With r²SCAN, we obtain for an In atom (bonded to 5 O and 1 H; to 6 O without the defect; 2.04 Å from the defect) at an O vacancy holding one H (charge +1; as H on metal; the missing O was bonded to 2 In and 1 Ga; nearest metals Ga at 1.8 Å, In at 2.1 Å, In at 2.2 Å, Ga at 3.1 Å and Ga at 3.2 Å) in amorphous phase of In-Ga-Zn-O with 1:3:2 cation stoichiometry (remark: not checked against measurements; a learned potential made the glass; without the cell's charged background, about 0.2 eV higher per unit of positive charge; with the core hole its sign may differ) an initial-state In 1s core-level shift (CLS) from the mean In binding energy in the defect-free film of 0.76 eV and an initial-state indium 1s core-electron binding energy minus that of the same atom without the defect of 0.56 eV.

With r²SCAN, we obtain for an In atom (bonded to 5 O; 2.91 Å from the defect) at an O vacancy holding two H (charge 0; as two H on metals; the missing O was bonded to 2 In and 1 Ga; nearest metals Ga at 1.8 Å, In at 2.3 Å, In at 2.4 Å, Ga at 3.2 Å and Ga at 3.4 Å) in amorphous InGaZnO4 of low density (5.24 g/cm³) (remark: not checked against measurements; a learned potential made the glass; with the core hole its sign may differ) an initial-state In 1s core-level shift (CLS) from the mean In binding energy in the defect-free film of -0.01 eV and an initial-state indium 1s core-electron binding energy minus that of the same atom without the defect of 0.03 eV.

Calculations on an In atom (bonded to 5 O; 3.83 Å from the defect) at an O vacancy holding one H (charge +1; as H on metal; the missing O was bonded to 2 In and 1 Ga; nearest metals Ga at 2.0 Å, In at 2.4 Å, In at 2.7 Å, In at 3.1 Å and In at 3.3 Å) in amorphous In-Ga-Zn oxide (In:Ga:Zn = 10:1:1) with r²SCAN (remark: not checked against measurements; a learned potential made the glass; without the cell's charged background, about 0.2 eV higher per unit of positive charge; with the core hole its sign may differ) yield an initial-state In 1s core-level shift (CLS) from the mean In binding energy in the defect-free film of -0.20 eV and an initial-state indium 1s core-electron binding energy minus that of the same atom without the defect of 0.03 eV.

With r²SCAN, we obtain for an In atom (bonded to 5 O; 2.75 Å from the defect) at an O vacancy holding two H (charge +2; as one H on metal and a hydroxyl; the missing O was bonded to 3 In and 1 Zn; nearest metals Zn at 1.9 Å, In at 2.2 Å, In at 2.2 Å, In at 2.7 Å and Zn at 3.3 Å) in amorphous In-Zn oxide (In:Zn = 1:1) (remark: not checked against measurements; a learned potential made the glass; the structure isn't a minimum in HSE06; without the cell's charged background, about 0.2 eV higher per unit of positive charge; with the core hole its sign may differ) an initial-state In 1s core-level shift (CLS) from the mean In binding energy in the defect-free film of 0.13 eV and an initial-state indium 1s core-electron binding energy minus that of the same atom without the defect of 0.37 eV.

With r²SCAN, we obtain for an In atom (bonded to 5 O; to 6 O without the defect; 2.34 Å from the defect) at an O vacancy (charge +2; the missing O was bonded to 2 In and 1 Ga; nearest metals In at 2.3 Å, In at 2.3 Å, Ga at 2.4 Å, Zn at 2.6 Å and Zn at 3.4 Å) in amorphous In-Ga-Zn oxide (In:Ga:Zn = 4:2:3) (remark: not checked against measurements; a learned potential made the glass; without the cell's charged background, about 0.2 eV higher per unit of positive charge; with the core hole its sign may differ) an initial-state In 1s core-level shift (CLS) from the mean In binding energy in the defect-free film of 0.03 eV and an initial-state indium 1s core-electron binding energy minus that of the same atom without the defect of 0.26 eV.

With r²SCAN, we obtain for an In atom (bonded to 6 O; 3.32 Å from the defect) at interstitial H (charge -1; as H on metal; nearest metals In at 1.8 Å, In at 2.1 Å, Zn at 2.6 Å, Ga at 3.1 Å and In at 3.2 Å) in amorphous In-Ga-Zn oxide (In:Ga:Zn = 3:1:2) (remark: not checked against measurements; a learned potential made the glass; usually not the lowest form at this charge; without the cell's charged background, about 0.2 eV higher per unit of positive charge; with the core hole its sign may differ) an initial-state In 1s core-level shift (CLS) from the mean In binding energy in the defect-free film of 0.25 eV and an initial-state indium 1s core-electron binding energy minus that of the same atom without the defect of 0.24 eV.

With r²SCAN, we obtain for an In atom (bonded to 6 O; 2.58 Å from the defect) at interstitial H (charge -1; as a hydroxyl; nearest metals In at 2.6 Å, In at 2.7 Å, In at 2.8 Å, In at 2.9 Å and In at 2.9 Å) in non-crystalline In-Zn oxide of metal composition In:Zn = 5:1 (remark: not checked against measurements; a learned potential made the glass; it may ionize in a larger cell; metals trap two of the electrons, and in HSE06 such forms are almost never as stable as charge +1; includes a lasting rearrangement of the glass; without the cell's charged background, about 0.2 eV higher per unit of positive charge; with the core hole its sign may differ) an initial-state In 1s core-level shift (CLS) from the mean In binding energy in the defect-free film of 0.04 eV and an initial-state indium 1s core-electron binding energy minus that of the same atom without the defect of 0.03 eV.

With r²SCAN, we obtain for an In atom (bonded to 5 O; 3.71 Å from the defect) at an O vacancy (charge +2; the missing O was bonded to 2 In and 1 Ga; nearest metals In at 2.2 Å, In at 2.4 Å, Ga at 2.8 Å, Ga at 3.1 Å and Ga at 3.4 Å) in non-crystalline In-Ga oxide of metal composition In:Ga = 1:1 (remark: not checked against measurements; a learned potential made the glass; includes a lasting rearrangement of the glass; without the cell's charged background, about 0.2 eV higher per unit of positive charge; with the core hole its sign may differ) an initial-state In 1s core-level shift (CLS) from the mean In binding energy in the defect-free film of 0.48 eV and an initial-state indium 1s core-electron binding energy minus that of the same atom without the defect of 0.39 eV.